formula & system & method & remark & lower-bound log₁₀ uptake-rate ratio, TiN(100)/SiO$_{2}$, at 150 °C & lower-bound log₁₀ uptake-rate ratio, TiN(100)/SiO$_{2}$, at 250 °C & lower-bound log₁₀ uptake-rate ratio, TiN(100)/SiO$_{2}$, at 350 °C & upper limit of log10 of the uptake rate on TiN(100) over that on SiO$_{2}$ at 150 °C & upper limit of log10 of the uptake rate on TiN(100) over that on SiO$_{2}$ at 250 °C & upper limit of log10 of the uptake rate on TiN(100) over that on SiO$_{2}$ at 350 °C \\
\hline
bare TiN(100) vs. amorphous SiO$_{2}$ (4.1 OH nm⁻²) & initial uptake of (benzene)(1,3-cyclohexadiene)ruthenium after the inhibitor bis(dimethylamino)dimethylsilane (100 Pa; a full layer wherever it stays), precursor partial pressure 10 Pa & transition-state theory on optB88-vdW//r2SCAN+rVV10 (no better than guessing on published processes) & r2SCAN+rVV10 missed its lab check on sticking probabilities; first steps on ideal surfaces, not a film's selectivity; one patch of a glass that a learned potential made; the limits are for a further step that takes 1 s or no time; the slab has a lower form; this approach missed its lab check on selectivity; uptake on SiO2 is rough; uptake on TiN(100) is rough & 3.4 & 2.6 & 14.7 & 8.4 & 9.4 & 22.5 \\